When Cs4Mg2SnSi [Amm2] is calculated with GGA-PBEsol, the average electron effective mass is 0.19 m₀.
When ordered Sr0.5Ca0.5AsP2 [P1, No. 1] is calculated with r²SCAN+D3(BJ), the average electron effective mass is 0.36 m₀.
When SnBa2Te3 [P-3m1, No. 164] is calculated with r²SCAN, the average electron effective mass is 0.29 m₀.
We ran r²SCAN+rVV10 on a 2D sheet of SnKFI2 [P21/m, No. 11] (2-layer-thick film) (remark: doubtful) and found that its average electron effective mass is 0.55 m₀.
When ZnCdMgS3 [Imm2, No. 44] is calculated with MS2, the average electron effective mass is 0.21 m₀.
When ZnLiNaTe2 [P3m1, No. 156] is calculated with HSE, the average electron effective mass is 0.14 m₀.
We ran r²SCAN on Fr2MgSeS [Ima2] and found that its average electron effective mass is 0.24 m₀.
We ran r²SCAN on Ba2Ga2O5 [C2/m] and found that its average electron effective mass is 0.37 m₀.
When Cs2ThI4Br2 [I4/mmm] is calculated with GGA-PBEsol, the average electron effective mass is 0.91 m₀.
We ran GGA-PBEsol on ordered Ga0.8Al0.2P0.6Sb0.4 [Cm, No. 8] and found that its average electron effective mass is 0.23 m₀.
We ran r²SCAN on AuK2I5 [C2/m, No. 12] (remark: doubtful) and found that its average electron effective mass is 0.15 m₀.
We ran r²SCAN on ordered LiBSe0.5S1.5 [C2, No. 5] and found that its average electron effective mass is 0.42 m₀.
When Th2NSbO [I-4m2, No. 119] is calculated with HSE, the average electron effective mass is 0.44 m₀.
We ran r²SCAN on Sr2Sc2Ag2Te3Se3 [Amm2] and found that its average electron effective mass is 0.73 m₀.
When ZnYPS [R-3m, No. 166] is calculated with OFR2 (remark: doubtful), the average electron effective mass is 0.19 m₀.
We ran r²SCAN+D3(BJ) on a sheet of MgAl2Se4 [R-3m] (2 layers) and found that its average electron effective mass is 0.18 m₀.
We ran optB88-vdW on CuScSrTe3 [P21/m, No. 11] and found that its average electron effective mass is 0.63 m₀.
We ran HISS on a 2D sheet of ordered ReS0.5SeTe0.5 [P-1, No. 2] (thickness 1 layer) and found that its average electron effective mass is 2.71 m₀.
We ran HISS+SOC on LiBaGaP2 [C2/m] and found that its average electron effective mass is 0.34 m₀.
We ran r²SCAN on PbSnPd2F12 [R-3m, No. 166] and found that its average electron effective mass is 0.64 m₀.
When stibnite antimony trisulfide [Pnma, No. 62] is calculated with r²SCAN+D3(BJ), the average electron effective mass is 0.41 m₀.
We ran HLE17 on Rb4AuBr2Cl [P2/m] (remark: doubtful) and found that its average electron effective mass is 1.13 m₀.
When ordered GaTe0.625Se0.125S0.25 [Pm, No. 6] is calculated with rev-vdW-DF2, the average electron effective mass is 0.27 m₀.
We ran r²SCAN on ordered Mg0.2Zn0.2Cd0.6S0.2Te0.8 [Cc, No. 9] and found that its average electron effective mass is 0.13 m₀.